Simulation summary

Q: What does r2SCAN+rVV10 give for the band of the bend of OH bonded to Ge (the higher in wavenumber of 2 such; 2 modes per cell) at the reacting site after the step O-H* + SiMe3(NMe2) → O-SiMe3* + HNMe2 on Ge(100)-(2×1), with one OH and one H on each dimer, and every OH on the same side of the row (1.3 nm² cell) (remark: the product may have lower forms)?
A: The min. harmonic freq. in the band is 986 cm^-1, the highest harmonic frequency in the band is 1018 cm^-1, the harmonic wavenumber for polarization perpendicular to the surface is 1000 cm^-1 and the harmonic frequency ω as probed by a surface-parallel IR field is 1005 cm^-1.

Q: What does LAK on r2SCAN geometries give for an In atom (bonded to 5 O and 1 H; to 5 O without the defect; 2.42 Å from the defect) at interstitial H (charge -1; as H on metal; nearest metals Ga at 1.6 Å, Ga at 2.4 Å, In at 2.4 Å, Zn at 2.5 Å and Zn at 3.2 Å) in amorphous InGaZnO_x (In/Ga/Zn molar ratio 1/1/2) (remark: such values missed their lab check, which had only other elements; a learned potential made the glass; usually not the lowest form at this charge; the sign means little, as η is near 1)?
A: The ¹¹⁵In NQCC (C_Q) is 209 MHz.

Task: estimate the LAK on r2SCAN geometries result for a Ga atom (neighbours O at 1.79, 1.89 and 1.90 Å; nearest metal Ga at 2.98 Å; 1.7 Å from the defect) with the most spin in its sphere at an O vacancy (charge +1; the missing O was bonded to 1 In, 1 Ga and 2 Zn; nearest metals Ga at 1.7 Å, In at 2.4 Å, Zn at 2.4 Å, Zn at 2.9 Å and Zn at 3.4 Å) in amorphous InGaZnO4 quenched at 270 K/ps (remark: a learned potential made the glass; the structure isn't a minimum in HSE06; this form is never the stable one in HSE06).
Answer: spin-up minus spin-down s-electron count in the atomic PAW sphere 0.079 electrons, atomic p spin population (PAW sphere) 0.091 electrons and d spin density integrated over the atom's PAW sphere 0.012 electrons

Task: estimate the LDA result for tetragonal (P42/nmc) HfO2 (clamped to the polar phase's (101) plane at +1% biaxial strain, in its own lowest orientation) (remark: the same calculation in r2SCAN+rVV10 missed its lab check; functionals disagree widely).
Answer: mean strain-clamped static permittivity, electronic plus ionic 59.6, clamped out-of-plane static dielectric constant, with the fourfold axis tilted about 45° from the normal 46.4, lowest principal static dielectric constant at constant strain 17.8, ε_2^S (static, ε_1^S ≤ ε_2^S ≤ ε_3^S, principal values) 76.8 and highest principal static k value at fixed strain 84.2

Q: What does r2SCAN with HSE06 band edges give for silicon incorporated on the zirconium sublattice (Si_Zr) in ZrHfO4 in P-1, no. 2 (an ordered alloy, in the growth that favours it most, with chemical potentials relative to the elements of -7.11 eV for Si and -9.04 eV for Zr) (remark: not checked against measurements)?
A: The formation energy (charge +4, Fermi level at VBM) is -0.29 eV, the formation energy (charge +3, Fermi level at VBM) is 0.32 eV, the formation energy (charge +2, Fermi level at VBM) is 0.81 eV, the formation energy (charge 0, Fermi level at VBM) is 2.79 eV, the formation energy (charge -1, Fermi level at VBM) is 7.30 eV and the formation energy (charge -2, Fermi level at VBM) is 12.23 eV.

Q: What does HISS give for a nitrogen-site vacancy adjacent to antisite silicon on the nitrogen sublattice (V_N–Si_N) in beta-Si3N4 (on the N site with 3 Si neighbours at a mean 1.74 Å and the N site with 3 Si neighbours at a mean 1.74 Å, net spin 1 μB at charge -1 and 0 μB at charge -2) (remark: one charge is never the lowest (negative U); this method missed its lab check)?
A: The (−/2−) double acceptor level above the valence band is 4.26 eV and the (−/2−) double acceptor level below the conduction band is 2.37 eV.

Task: estimate the scalar-relativistic MP2 result for an isolated pair of neutral V and Nb atoms (lowest electronic state found, head-on collision, by centre-of-mass energy) (remark: not checked against measurements; far from CCSD(T), as second order isn't enough).
Answer: minimum approach distance at an energy of 1 eV 1.406 Å, minimum approach distance at an energy of 3 eV 1.381 Å, minimum approach distance at an energy of 10 eV 1.313 Å and minimum approach distance at an energy of 30 eV 1.189 Å

Task: estimate the PBEsol result for polar o-ZrO2 with 3.12% of the cations replaced by Zn and 1.56% of the O sites left vacant as compensation ((111) film at -2% biaxial strain, one quasi-random Zr31ZnO63 cell, single domain, axis 1 the long one and 3 along the polarization as counted from fluorite) (remark: not checked against measurements).
Answer: stiffness coefficient C44 77 GPa, stiffness coefficient C55 82 GPa and stiffness coefficient C66 115 GPa

Task: estimate the r2SCAN+rVV10//rev-vdW-DF2 result for Al(N(CH3)2)2Cl on Al-terminated Al3Ta(110) (remark: the same calculation in rev-vdW-DF2 missed its lab check on binding energies).
Answer: Gibbs free energy change on adsorption (harmonic) at 200 °C and 10 Pa -1.73 eV, Gibbs free energy change on adsorption (harmonic) at 300 °C and 10 Pa -1.41 eV and Gibbs free energy change on adsorption (harmonic) at 400 °C and 10 Pa -1.09 eV

Task: estimate the ωB97X-D3(BJ) result for the gas-phase protolysis CoCp(CO)2 + HI → CoI(CO)2 + CpH.
Answer: r(Co–I) for the bond formed in the first product 2.45 Å, Co-I Mayer BO (bond formed, product 1) 0.97, Hirshfeld atomic charge of cobalt in product 1 0.12 e, d(H–C) of the new bond in the second product 1.11 Å and second-product Mayer bond order for the newly created H–C bond 0.92

Q: What does r2SCAN give for sodium interstitial in amorphous TeO2 (charge +1, mean over cells' lowest sites) (remark: this method missed its lab check; a learned potential made the glass)?
A: The distance from Na to its nearest neighbor is 2.25 Å.

Q: What does PBE0-D3(BJ)/SMD//B3LYP-D4 give for acid hydrolysis of the Si–O bond in the SiO2 cluster model Si(OSiH3)3-OH by aqueous H3O⁺ (3 further explicit waters, etchant at 1 mol/L, associative path) (remark: this method missed its lab check; in ωB97M-V/SMD it lies below a neighboring minimum, so is no barrier from that side; probably too high, as the hydronium must stay beside the bond)?
A: The G_rel of the 1st TS (forming Si–O bond, 25 °C, zero at separated reactants) is 76.2 kJ mol⁻¹.

Task: estimate the r2SCAN ΔSCF on r2SCAN+rVV10 geometries result for a Hf atom (in Cl2Hf; bonded to 2 Cl, and to 4 O of the surface) of the adsorbed product of the step HfCl3* → HfCl2* + Cl* (earlier: HfCl4 dissociates at its bond to Cl) on clean anatase TiO2(101) surface (coverage 0.86 per nm²) (remark: not checked against measurements; the product may have lower forms; less sure for a transition metal in a compound).
Answer: Hf 4f7/2 XPS peak shift in binding energy, referenced to Hf with 4 bonded Cl neighbours in HfCl4 vapour -2.02 eV, Hf 4f7/2 BE shift, initial-state part (reference: Hf bonded to 4 Cl in gas-phase HfCl4) -0.68 eV and final-state component ΔE_final of the Hf 4f7/2 shift from Hf bonded to 4 Cl in HfCl4 gas -1.34 eV

Task: estimate the rev-vdW-DF2 result for the dissociation of Mo(N(CH3)2)4* into Mo(CH3NCH2)(N(CH3)2)3* and H* on Mo(110) with 24.0 preadsorbed B atoms per nm² (1.75 nm² cell) (remark: the search may have missed a lower arrangement of the layer).
Answer: d_TS(C-H), breaking bond 1.38 Å, ν‡ (magnitude of the imaginary frequency, fixed slab) 966 cm^-1, net adsorbate charge at the transition state from Bader analysis -0.18 e and ZPE difference between transition state and initial state -0.17 eV

Task: estimate the r2SCAN ΔSCF on r2SCAN+rVV10 geometries result for an O atom (in OH; bonded to H, and to Ti of the surface; donating an H bond to O; one of 2 alike) of reacted H2O2 (split into 2 × OH (on Ti)) on clean TiN(100) surface (coverage 0.86 per nm²) (remark: its lab check passed, but had no case like this; other products may be lower).
Answer: O 1s core-level binding energy relative to E_F (calibrated against one experimental peak) 530.60 eV

Q: What does transition-state theory on HSE06-D3(BJ)//r2SCAN+rVV10 (no better than guessing on published processes) give for the initial uptake of SiHCl3 with no inhibitor on (100)-oriented Si substrate (2×1, every dimer atom bonded to one H) relative to an amorphous SiO2 substrate (4.1 OH/nm²) (precursor at 10 Pa) (remark: r2SCAN+rVV10 missed its lab check on sticking probabilities; first steps on ideal surfaces, not a film's selectivity; one patch of a glass that a learned potential made; the limits are for a further step that takes 1 s or no time; the slab has a lower form; this approach missed its lab check on selectivity)?
A: The lower-bound log10 uptake selectivity (rate on H-terminated Si over rate on SiO2) at 400 °C is -7.6, the lower-bound log10 uptake selectivity (rate on H-terminated Si over rate on SiO2) at 500 °C is -6.3, the lower-bound log10 uptake selectivity (rate on H-terminated Si over rate on SiO2) at 600 °C is -5.4, the upper limit of the log10 uptake rate ratio, H-terminated Si vs. SiO2, at 400 °C is -5.4, the upper limit of the log10 uptake rate ratio, H-terminated Si vs. SiO2, at 500 °C is -4.4 and the upper limit of the log10 uptake rate ratio, H-terminated Si vs. SiO2, at 600 °C is -3.6.